Calculated properties

Task: estimate the rVV10 result for Hf3TaS2Se6 (space group P2/m).
Answer: bulk elastic modulus 38 GPa